{"compound": "InGaZnO4 in the amorphous phase", "system": "O atom (bonded to 2 In and 1 Ga at 1.81 to 2.32 Å), defect-free quenched configuration #5", "method": "r2SCAN with semicore states", "remark": "such values missed their lab check; a learned potential made the glass", "¹⁷O QCC (C_Q) [MHz]": -4.79}
{"compound": "cubic Ta (elemental tantalum)", "space_group": "Im-3m, cubic", "system": "isolated 1.16 nm thick (100) slab, 7 monolayers", "method": "PBEsol on rescaled r2SCAN geometries", "g(EF), electronic density of states per atom at the Fermi level [states/(eV atom)]": 1.07}
{"compound": "formation of the Cl⁺ fragment ion from gaseous TiCl2Br2⁺ by neutral loss of TiClBr2", "method": "ωB97M-V//ωB97X-D3(BJ)", "remark": "not checked against measurements", "energy change on dissociation at 0 K [eV]": 6.15}
{"compound": "(0001) surface of β-Si3N4 covered with 6.0 F/nm² and 6.0 NH/nm²", "system": "etch step (*N)SiF3 + *Si-F → *N-*Si + SiF4(g), where the two that stay were already bonded before the step (SiF4 leaving, with a neighbour's F; once the site has reacted with 2 HF), surface area of 1.50 nm² per cell", "method": "r2SCAN+rVV10", "remark": "this method missed its lab check on desorption; the product is barely a minimum", "reaction energy of the product desorption step [eV]": 0.46}
{"compound": "H-precovered 4H-SiC(000-1) surface with bilayer steps, bare only where the reaction needs open sites", "system": "reaction SiCl4(g) → SiCl3* + Cl* (dissociative adsorption; SiCl3 goes to the C atom and Cl to the Si atom) at an atom of a step's edge and the lower terrace's nearest (bare Si and bare C), A = 2.62 nm² per surface cell", "method": "rev-vdW-DF2//r2SCAN+rVV10", "remark": "r2SCAN+rVV10 missed its lab check on barriers", "energy barrier measured from the adsorbed state [eV]": 0.32, "transition state energy with respect to the isolated reactants [eV]": -0.07, "reverse reaction barrier [eV]": 1.20, "overall barrier height, largest energy difference between any state and a later, higher one [eV]": 0.32}
{"compound": "alpha-quartz GeO2", "space_group": "P3121", "system": "vacancy of O next to interstitial H, charge 0, spin 1/2, about C1 symmetry, nucleus: O with 2 Ge at 1.74 to 1.79 Å, 4.25 Å from the atom with the most spin", "method": "r2SCAN on HSE06 geometries", "remark": "this charge is never the stable one", "e²qQ/h for ¹⁷O [MHz]": -6.25, "spin-up minus spin-down electron count in the atom's Voronoi cell [electrons]": 0.067}
{"compound": "aqueous conversion of [Ru(C4H3O6)(H2O)3] (octahedral, doublet, ligand bound by 1 alcohol O and 2 carboxyl O, protonated at alcohol O) to [Ru(C4H3O6)(H2O)4] (octahedral, doublet, ligand bound by 1 alcohol O and 1 carboxyl O, protonated at alcohol O)", "system": "balanced by liquid water; ligand, in any protonation state: L-tartrate", "method": "r2SCAN-D4/SMD//B3LYP-D4 with no outer waters", "remark": "not checked against measurements", "standard free energy change ΔG° at 25 °C [kJ/mol]": 29.4}
{"compound": "amorphous SiO2 with 4.1 OH per nm²", "system": "HfCl4 adsorbed on a full inhibitor layer of HCOOH (bound by HCOOH + OH* → CHO2* + H2O; 4.1 per nm²), 1.45 nm² cell", "method": "optB88-vdW//r2SCAN+rVV10", "remark": "not checked against measurements; one patch of a glass that a learned potential made; the slab has a lower form", "E_ads of the molecule (negative = bound) [eV]": -1.27}
{"compound": "Sn-doped wurtzite Zn0.67Mg0.33O with Sn on 4.17% of cation sites and charge-compensating vacancies on 4.17% of cation sites", "system": "no applied stress, one SQS realization with cell contents Zn28Mg16Sn2O48", "method": "r2SCAN+rVV10", "effective coordination of Zn atoms": 4.0, "d_mean(Zn), bond length [Å]": 1.970, "effective coordination of Mg atoms": 4.0, "d_mean(Mg), bond length [Å]": 1.972, "effective coordination of Sn atoms": 4.8, "d_mean(Sn), bond length [Å]": 2.027}
{"compound": "polar orthorhombic (Pca21) Hf0.25Zr0.75O2 with uncompensated vacancies on 4.69% of the O sites", "system": "stress-free, one quasi-random Zr24Hf8O61 cell", "method": "r²SCAN", "remark": "not checked against measurements", "Hill-averaged bulk modulus [GPa]": 197, "shear modulus (Voigt–Reuss–Hill average) [GPa]": 105}
{"compound": "cubic MgO (magnesium monoxide)", "space_group": "Fm-3m, cubic", "system": "tensile axis ∥ [110], all other σij = 0", "method": "r²SCAN", "elastic strain energy per atom under a tensile strain of 15% [meV/atom]": 153.2}
{"compound": "elementary step cyclo[C(CH2CH3)(SiH)CHCHCHCH]* → cyclo[C(CH2CH3)(Si)CHCHCHCH]* + H* on the Ni/Si-terminated NiSi(111) surface", "method": "RPBE//rev-vdW-DF2", "remark": "the surface itself rearranges", "energy barrier for the surface reaction from the adsorbed initial state [eV]": 0.69}
{"compound": "cubic AlN (aluminium nitride)", "space_group": "F-43m, cubic", "system": "Se_N at the (111) intrinsic stacking fault, q = +1, with respect to the same defect in the bulk on the polar fault's low-energy side", "method": "PBEsol on rescaled r2SCAN geometries (VASP)", "remark": "not checked against measurements; uncertain by about 0.02 eV from the potential step across the fault", "segregation energy E_seg (negative if favourable) in locally hexagonal stacking, 0.3 Å from the fault centre on the anion-face side [eV]": 0.518, "segregation energy in a hexagonally stacked layer 2.2 Å from the fault centre towards the cation face [eV]": 0.132, "E_seg (cubic stacking, 4.7 Å from the fault midplane toward the cation face) [eV]": -0.116}
{"compound": "W native oxide, modeled as a-WO3 with 4.1 OH/nm²", "system": "HfCl4 adsorbed on a full inhibitor layer of (dimethylamino)trimethylsilane (bound by SiMe3(NMe2) + H* → SiC3H9* + C2H7N; 2.7 per nm²), less one molecule per cell,, A = 1.46 nm², P = 10 Pa", "method": "transition-state theory on ωB97M-V//r2SCAN+rVV10", "remark": "not checked against measurements; one patch of a glass that a learned potential made; with estimated vibrations", "log10 θeq of the intact molecule at 250 °C, neglecting reactions": -1.9}
{"compound": "amorphous InZnO_x (In/Zn = 1/5)", "system": "O atom (bonded to 4 Zn; to 1 In and 3 Zn without the defect; 1.86 Å from the defect) at an O vacancy holding one H (charge +1; as H on metal; the missing O was bonded to 1 In and 4 Zn; nearest metals Zn at 1.8 Å, Zn at 2.2 Å, In at 2.2 Å, Zn at 2.6 Å and Zn at 2.7 Å)", "method": "r²SCAN", "remark": "such values missed their lab check; a learned potential made the glass", "¹⁷O QCC (C_Q) [MHz]": -2.79, "EFG tensor asymmetry": 0.12}
{"compound": "corundum (aluminum(III) oxide)", "system": "As(Al) defect, charge +1, spin 1/2, about C3 symmetry, nucleus: Al with 6 O at 1.83 to 1.98 Å, 3.53 Å from the atom with the most spin, mean of 3 alike", "method": "DD-PBE0 on HSE06 geometries", "remark": "this charge is never the stable one", "aluminum-27 nuclear quadrupole coupling eQV_zz/h [MHz]": 2.80, "spin-up minus spin-down electron count in the atom's Voronoi cell [electrons]": 0.002}